{"formula": "PdRhSn", "sg": "#62", "xc": "DFT-r2SCAN", "mean Bader basin volume (Rh) [Å³]": 17.0, "mean Bader basin volume (Pd) [Å³]": 16.4, "mean Bader basin volume (Sn) [Å³]": 15.2}
{"formula": "Ba3PdTe2O9", "sg": "P-3m1", "xc": "DFT-r2SCAN", "mean Bader basin volume (Ba) [Å³]": 22.6, "mean Bader basin volume (Pd) [Å³]": 14.1, "mean Bader basin volume (Te) [Å³]": 10.6, "mean Bader basin volume (O) [Å³]": 13.2}
{"formula": "CIrLa2Zn", "sg": "#123", "xc": "DFT-r2SCAN", "mean Bader basin volume (La) [Å³]": 23.0, "mean Bader basin volume (Ir) [Å³]": 26.7, "mean Bader basin volume (Zn) [Å³]": 27.1, "mean Bader basin volume (C) [Å³]": 11.8}
{"formula": "CaMg5Sb4", "sg": "#164", "xc": "r2SCAN+rVV10", "mean Bader basin volume (Ca) [Å³]": 15.2, "mean Bader basin volume (Mg) [Å³]": 7.5, "mean Bader basin volume (Sb) [Å³]": 54.3}
{"formula": "MgZn", "sg": "Pm-3m", "xc": "DFT-r2SCAN", "mean Bader basin volume (Mg) [Å³]": 6.4, "mean Bader basin volume (Zn) [Å³]": 28.3}
{"formula": "In3AlF6", "sg": "Immm", "xc": "DFT-r2SCAN", "mean Bader basin volume (In) [Å³]": 29.0, "mean Bader basin volume (Al) [Å³]": 3.0, "mean Bader basin volume (F) [Å³]": 14.7}
{"formula": "Ba2GaZn", "sg": "#11", "xc": "DFT-r2SCAN", "mean Bader basin volume (Ba) [Å³]": 34.6, "mean Bader basin volume (Zn) [Å³]": 31.9, "mean Bader basin volume (Ga) [Å³]": 36.6}
{"formula": "Ta4GeC2Sb", "sg": "P-6m2", "xc": "DFT-r2SCAN", "mean Bader basin volume (Ta) [Å³]": 13.1, "mean Bader basin volume (Ge) [Å³]": 19.7, "mean Bader basin volume (C) [Å³]": 11.8, "mean Bader basin volume (Sb) [Å³]": 23.8}